Calculated properties

compound & space group & system & method & remark & result & observed \\
\hline
Ag₉Zn intermetallic & Pmmm, no. 47 & - & HSE & doubtful: the k-mesh, or the interpolation on it, may be too coarse & near-Fermi-level density of states (DOS, window half-width ≈ 0.2 eV) 0.243 states/eV per atom & - \\
MgHgTe2 & Amm2 & - & SevenNet-0 (machine-learned potential) & - & bulk modulus B 35 GPa & - \\
SiSn & I4̄m2, no. 119 & - & r²SCAN & - & computed band gap E_g 0.00 eV & - \\
MoRu₆Co₃ intermetallic & P3m1, no. 156 & (101̄0) in-plane biaxial strain of +3%, no out-of-plane cell relaxation & GGA-PBEsol & - & near-Fermi-level density of states (DOS, window half-width ≈ 0.2 eV) 1.067 states/eV per atom; spin polarization near the Fermi level -12.37 %; maximum atom-resolved spin moment 1.600 μB; strain energy 44.43 meV per atom; average in-plane normal stress (+ tensile, − compressive) 16.97 GPa & - \\
AgYSSe & P2₁, no. 4 & at p = 2 GPa & mTASK & - & harmonic mean of the directional hole effective masses 0.568 m₀ & - \\
Co₃NiGe₃Si & R3, no. 146 & (101̄0) in-plane biaxial strain of -2.4%, no out-of-plane cell relaxation & HSE & - & near-Fermi-level density of states (DOS, window half-width ≈ 0.2 eV) 0.268 states/eV per atom; strain energy 19.75 meV per atom; average in-plane normal stress (+ tensile, − compressive) -12.24 GPa & - \\
SnS₂ (stannic sulfide) & R3̄m, no. 166 & +1% equibiaxial strain in (101̄0) & r2SCAN+D3(BJ) & - & lattice constant a 3.659 Å; lattice parameter c 54.03 Å; density ρ 4.334 g/cm^3; average nearest-neighbor distance 2.562 Å; shortest Sn–neighbor distance in the first coordination shell 2.562 Å; distance from tin to the furthest atom in its first coordination sphere 2.579 Å & unstrained SnS2 (rhombohedral R-3m): a = 3.64, c = 53 Å; unstrained SnS2 (α): density = 4.5 g/cm³ \\
Li3AuI4 & Amm2 & - & rev-vdW-DF2 & - & harmonic mean of the directional hole effective masses 0.683 m₀ & - \\
Si₄Ge₃Sn & Pmm2, no. 25 & +3% equibiaxial strain in (010) & B3LYP & - & computed lowest direct bandgap 1.478 eV & - \\
Bi₅SeS₄ & Immm, no. 71 & - & DFT-LDA & - & mean atomic volume 24.8 Å^3/atom & - \\
ReMo₃S₆Te₂ & Cm, no. 8 & at p = 4 GPa & DFT-LDA & - & near-Fermi-level density of states (DOS, window half-width ≈ 0.4 eV) 0.250 states/eV per atom & - \\
C10H10O4Te2 & P-1 & - & HSE06+D3 & - & lattice constant a 5.672 Å; lattice parameter b 6.783 Å; lattice parameter c 8.442 Å; density ρ 2.483 g/cm^3; average nearest-neighbor distance 1.199 Å; shortest Te–neighbor distance in the first coordination shell 2.103 Å & - \\